ordered Hf0.5Ti0.5O2 (I-4m2), neutral Va_{Hf}, supercell of 30 atoms
functional: r2SCAN
net spin magnetisation per cell: 4 μ_B
largest local spin magnetic moment μ_spin: 1.149 μ_B

AlGaAs2 (Cm)
functional: WC
hole effective mass (harmonic mean over directions): 0.152 m₀